Simulation summary

crystal & system & method & remark & core-level Zn 2p3/2 binding-energy shift (relative to the substrate's own line) [eV] & initial-state part of the Zn 2p3/2 shift (relative to the substrate's own line) [eV] & final-state (screening) part of the Zn 2p3/2 shift (relative to the substrate's own line) [eV] \\
\hline
wurtzite (B4) ZnO with a bare (10-10) surface & surface Zn atom (bonded to 3 O, and to F of the adsorbate; level with the adsorbate-free surface's top heavy atom) beside reacted ClF3 (split into ClF2 (on O and Zn) and F (on Zn)), coverage 0.75 per nm² & r2SCAN ΔSCF on r2SCAN+rVV10 geometries & its lab check passed, but had no case like this; other products may be lower & 0.16 & -0.22 & 0.38 \\